DFT results

Rh(CH2CHCHCH2)Cp adsorbed on Rh(111) precovered with 1.9 (Cp) per nm², surface cell area 1.57 nm²; rev-vdW-DF2; shortest bond from adsorbate Rh to surface Rh 2.52 Å; nearest-neighbour C_ads–Rh_surf distance 2.11 Å; longest Rh–C bond in the adsorbed species 2.24 Å; maximum C-C bond length within the adsorbate 1.50 Å